InGaZnO4 (amorphous, low density, 5.53 g/cm³), O atom (bonded to 1 In and 3 Zn; to 2 In and 2 Zn without the defect; 3.54 Å from the defect) at an O vacancy (charge +2; the missing O was bonded to 1 In and 3 Zn; nearest metals Zn at 2.1 Å, In at 2.2 Å, Zn at 2.7 Å, Zn at 2.8 Å and Ga at 3.3 Å)
functional: HSE06 on r²SCAN geometries
remark: such values missed their lab check; a learned potential made the glass; the sign means little, as η is near 1
C_Q (e²qQ/h) of ¹⁷O: 1.42 MHz